Task: estimate the DFT-r2SCAN result for Fe on Cu's site in Cu [Fm-3m].
Answer: point-defect relaxation volume from a 216-site supercell calculation 1.3 Å^3, d_min(defect–Cu) 2.54 angstrom, QTAIM charge of the Fe defect atom 0.43 e and on-site magnetic moment of the Fe point defect, component along the net moment of the supercell 2.98 μ_B